compound & space group & functional & result \\
\hline
Sc2InGa3N6 & Amm2 & DFT (LDA) & electron effective mass 0.13 m_e \\
Mg2SnSiN4 & Pc & MACE-MPA-0 (machine-learned potential) & lowest optical phonon at the zone centre (negative if imaginary) 126.9 cm⁻¹ \\